DFT results

Formula & Symmetry & Functional & Result \\
\hline
Ag3Ni2O6Pt & C2/m, No. 12 & r²SCAN+U & closest Pt–O contact distance 2.00 Å; closest Ni–O contact distance 2.03 Å; closest Ag–O contact distance 2.07 Å \\
Ag5Ba2Ge3 & P-4m2, No. 115 & DFT (r2SCAN) & closest Ag–Ge contact distance 2.60 Å; closest Ge–Ge contact distance 2.71 Å; closest Ag–Ag contact distance 2.77 Å; closest Ba–Ag contact distance 3.50 Å \\
ZrCoAl & P-62m & DFT (r2SCAN) & closest Co–Al contact distance 2.44 Å; closest Zr–Co contact distance 2.70 Å \\
Rb2NaU2O7 & Cmcm & r²SCAN+U & closest U–O contact distance 1.96 Å; closest Na–O contact distance 2.80 Å; closest Rb–O contact distance 2.86 Å \\
Cl4InNaZn & P21/m, No. 11 & r²SCAN+rVV10 & closest Zn–Cl contact distance 2.25 Å; closest Na–Cl contact distance 2.77 Å; closest In–Cl contact distance 2.97 Å \\
ammonium bromide phase III & - & r²SCAN+rVV10 & closest N–H contact distance 1.03 Å; closest H–Br contact distance 2.39 Å \\
AsBiHgSr2 & P21/m, No. 11 & r²SCAN+rVV10 & closest Hg–As contact distance 2.55 Å; closest Hg–Bi contact distance 2.89 Å; closest Sr–As contact distance 3.00 Å \\
LaYTeO6 & P-31c & DFT (r2SCAN) & closest Te–O contact distance 1.93 Å; closest Y–O contact distance 2.26 Å; closest La–O contact distance 2.47 Å \\
Ir2PtSc3 & P4/mmm, No. 123 & DFT (r2SCAN) & closest Sc–Ir contact distance 2.78 Å; closest Sc–Pt contact distance 2.83 Å \\
AlNi5Sc6 & Cmmm, No. 65 & DFT (r2SCAN) & closest Sc–Ni contact distance 2.65 Å; closest Sc–Al contact distance 2.81 Å \\
(NH4)2Fe(SO4)2·6H2O & P21/c, No. 14 & r²SCAN+U+rVV10 & closest H–O contact distance 0.98 Å; closest N–H contact distance 1.02 Å; closest S–O contact distance 1.47 Å; closest Fe–O contact distance 2.10 Å \\
Au2Na2Te4Th & C2/m, No. 12 & r²SCAN+rVV10 & closest Au–Te contact distance 2.75 Å; closest Th–Te contact distance 3.14 Å; closest Na–Te contact distance 3.17 Å \\
K2YbNb6Cl18 & R-3 & DFT (r2SCAN) & closest Nb–Cl contact distance 2.46 Å; closest Yb–Cl contact distance 2.72 Å; closest K–Cl contact distance 3.43 Å \\
CrMoO4 & C2/c, No. 15 & r²SCAN+U & closest Mo–O contact distance 1.77 Å; closest Cr–O contact distance 2.00 Å \\
LiInAl2Cl8 & P-3m1 & r²SCAN+rVV10 & closest Al–Cl contact distance 2.12 Å; closest Li–Cl contact distance 2.55 Å; closest In–Cl contact distance 3.23 Å \\
Au3GaGe4La2 & P-4m2, No. 115 & DFT (r2SCAN) & closest Au–Ge contact distance 2.50 Å; closest Ga–Ge contact distance 2.63 Å; closest La–Ge contact distance 3.40 Å \\